Calculations on the (001) surface of KAsF6 (space group C2/m) (8.4 Å film) with DFT-LDA yield an electron affinity χ of 4.45 eV.

With HSE, we obtain for the (100) surface of Na2LiPSe4 (space group I-4) (7.1 Å film) an electron affinity χ of 3.41 eV.

Calculations on a 2D sheet of TaOI2 (space group C2/m, #12) (1-layer) with rVV10 yield an electron affinity χ of 4.19 eV.

Calculations on the CdFrP(100) surface (space group P4/nmm, #129) (film 9.0 angstroms in thickness) with HSE yield an electron affinity χ of 2.40 eV.

With EV93, we obtain for the (11-20) surface of RbLi2BiCl6 (space group R-3) (6.6 Å film) (remark: doubtful: the cells may differ in a second way, such as a distortion that only some of them made, so their differences needn't come from the stated change) an electron affinity χ of 2.97 eV.

With GGA-PBEsol, we obtain for the TaCa2Na3O6(001) surface (space group Fddd, #70) (film 9.8 angstroms in thickness) an electron affinity χ of 1.02 eV.

Calculations on a 2D sheet of ZrS2Br2 with GGA-PBEsol yield an electron affinity χ of 4.59 eV.

With HSEsol, we obtain for the (001) surface of AgBS2 (space group C2/c) (11.6 Å film) an electron affinity χ of 3.77 eV.

Calculations on the (010) surface of InGaAsSb (space group Cm) (6.5 Å film) with r²SCAN yield an electron affinity χ of 4.54 eV.

Calculations on a 2D sheet of Zr2Hf3S4Se6 (space group Cm, #8) (thickness of 2 layers) with sX-LDA (remark: doubtful) yield an electron affinity χ of 5.46 eV.

Calculations on the ScY2N3(010) surface (space group Immm, #71) (film 9.5 angstroms in thickness) with HSE yield an electron affinity χ of 2.53 eV.

Calculations on the (110) surface of RbIO3 (space group Pmn21) (10.9 Å film) with MS1 yield an electron affinity χ of 2.11 eV.

With r²SCAN, we obtain for the AlGa3InP5(100) surface (space group Imm2, #44) (film 7.8 angstroms in thickness) an electron affinity χ of 4.10 eV.

With GGA-PBEsol, we obtain for the (110) surface of In2BiO5 (space group C2/c) (10.0 Å film) (remark: doubtful: the cells may differ in a second way, such as a distortion that only some of them made, so their differences needn't come from the stated change) an electron affinity χ of 5.58 eV.

With GGA-PBEsol, we obtain for the (11-20) surface of SrRuNiO6 (space group P312) (10.0 Å film) (remark: doubtful) an electron affinity χ of 5.75 eV.

Calculations on the (10-10) surface of α-UO3 (space group P-3m1) (16.3 Å film) with GGA-PBEsol yield an electron affinity χ of 5.62 eV.